Crystal	Case	Functional	Calculated smallest direct gap [eV]
ordered W₀.₂₅Mo₀.₇₅S₂	atomically thin sheet, +4.5% uniaxial strain along a shortest lattice vector	DFT-PBEsol	1.584